MACE-MPA-0 (machine-learned potential) predicts that VCo3 (P6_3/mmc) has an enthalpy of formation of -0.17 eV per atom. HSE06 predicts that AuSnSbTe3 (P2_1/m) (remark: doubtful: it includes the strain energy of another functional's geometry) has an enthalpy of formation of -0.10 eV per atom. MACE-MPA-0+D3(BJ) (machine-learned potential) predicts that a sheet of Hf3Zr2S2Se8 (Cm) (1 layer) has an enthalpy of formation of -1.32 eV per atom. PBEsol gives Sc6Ge2PTe3 (C2/m) an enthalpy of formation of -1.21 eV per atom. HSE06 predicts that LaLuCr2CSi2 (Cmcm) has an enthalpy of formation of -0.22 eV per atom. r2SCAN predicts that ScCoTiSi2 (C2/m) has an enthalpy of formation of -0.78 eV per atom. PBEsol predicts that Rb2PdH4 (I4/mmm) has an enthalpy of formation of -0.31 eV per atom. MS1 gives NbPd (C2/m) (remark: doubtful: it includes the strain energy of another functional's geometry) an enthalpy of formation of -0.30 eV per atom. mBEEF predicts that BeZn4S5 (I-4m2) (remark: doubtful: it includes the strain energy of another functional's geometry) has an enthalpy of formation of -0.92 eV per atom. PBEsol gives La6IrRhO14 (C2/m) (remark: doubtful) an enthalpy of formation of -2.67 eV per atom. PBEsol gives Ti8Ni2CuAg (I4/mmm) an enthalpy of formation of -0.20 eV per atom. rev-vdW-DF2 gives Pt3TeSe5 (Cm) an enthalpy of formation of -0.37 eV per atom.